Simulation summary

ZB AlN containing 25% boron (cation basis), stress-free, Al36B12N48 SQS supercell, one configuration
functional: r2SCAN
remark: not checked against measurements
ΔE vs. wurtzite (B4): 120.5 meV per formula unit

silicon-doped rocksalt Al0.67Sc0.33N, dopant site fraction 18.8%, compensating cation-vacancy site fraction 6.25%, stress-free, Al20Sc16Si9N48 SQS supercell, one configuration
functional: r²SCAN+rVV10
remark: this method missed its lab check
ΔE vs. wurtzite (B4): 163.4 meV per formula unit

Er-substituted GaN in the rocksalt structure (Er cation-site fraction 41.7%), stress-free, Ga28Er20N48 SQS supercell, one configuration
functional: PBEsol
remark: the same calculation in r2SCAN+rVV10 missed its lab check
ΔE vs. wurtzite (B4): 283.5 meV per formula unit

zinc blende AlN with Ga on 16.7% of the cation sites, stress-free, one quasi-random Al40Ga8N48 cell
functional: r2SCAN
remark: not checked against measurements
ΔE vs. wurtzite (B4): 38.6 meV per formula unit

zinc blende AlN with Be on 6.25% of the cation sites and compensating vacancies on 2.08% of the N sites, stress-free, one quasi-random Al45Be3N47 cell
functional: HSE06 on r²SCAN+rVV10 geometries
remark: not checked against measurements
ΔE vs. wurtzite (B4): 32.0 meV per formula unit

layered h-Al0.67Sc0.33N (constrained flat) with 6.25 cat.% Zn and charge-compensating nitrogen vacancies (2.08% of N sites), stress-free, Al29Sc16Zn3N47 SQS supercell, one configuration
functional: r²SCAN+rVV10
remark: not checked against measurements
ΔE vs. wurtzite (B4): 77.6 meV per formula unit

cubic zinc-blende ZnO with 4.17% of the cations substituted by Na and 4.17% by Sc, stress-free, Zn44Na2Sc2O48 SQS supercell, one configuration
functional: LDA
remark: not checked against measurements
ΔE vs. wurtzite (B4): 26.2 meV per formula unit

Al0.67Sc0.33N:Mg,Ti (2.08 and 2.08 cat%, respectively), layered hexagonal structure with the layers fixed flat, stress-free, Al30Sc16TiMgN48 SQS supercell, one configuration
functional: LDA
remark: not checked against measurements
ΔE vs. wurtzite (B4): 15.4 meV per formula unit

AlN:Ca,Hf (8.33 and 8.33 cat%, respectively), layered hexagonal structure with the layers fixed flat, stress-free, Al40Ca4Hf4N48 SQS supercell, one configuration
functional: r2SCAN
remark: not checked against measurements
ΔE vs. wurtzite (B4): 200.9 meV per formula unit

Y-substituted AlN in the rocksalt structure (Y cation-site fraction 33.3%), stress-free, Al32Y16N48 SQS supercell, one configuration
functional: r²SCAN+rVV10
remark: this method missed its lab check
ΔE vs. wurtzite (B4): 285.5 meV per formula unit

zinc blende AlN with Zn on 4.17% of the cation sites and Hf on 4.17% of the cation sites, stress-free, one quasi-random Al44Zn2Hf2N48 cell
functional: LDA
remark: not checked against measurements
ΔE vs. wurtzite (B4): 55.8 meV per formula unit

cubic zinc-blende AlN with 12.5% of the cations substituted by Mg and 12.5% by Si, stress-free, Al36Mg6Si6N48 SQS supercell, one configuration
functional: r2SCAN
remark: not checked against measurements
ΔE vs. wurtzite (B4): 8.5 meV per formula unit